Calculated properties

| Compound | Symmetry | Method | Density of electronic states g(E) within roughly 0.2 eV on either side of the Fermi level [states/eV per atom] | Mean Fermi speed [10⁵ m/s] | Direction-averaged Drude plasma frequency [eV] | ab-plane unscreened plasma frequency [eV] | ħω_p,c [eV] | Product of resistivity and electron mean free path, averaged over directions [10⁻¹⁶ Ω m²] |
|---|---|---|---|---|---|---|---|---|
| ZrTe2 | P-3m1 | PBE+D3(BJ) | 0.337 | 5.360 | 3.168 | 3.561 | 2.181 | 28.03 |